[HSE06] Co₄PtAl₃ [P4mm]: net magnetic moment μ = 0.8 μB per atom
[PBEsol] GdNbSe₄ [C2/c]: net magnetic moment μ = 1.2 μB per atom